Calculated properties

Compound; Symmetry; Case; Functional; Remark; Work function [eV]
HgSnN2; P3m1; (11-20) slab, 3.5 Å slab; DFT-PBEsol; doubtful; 4.98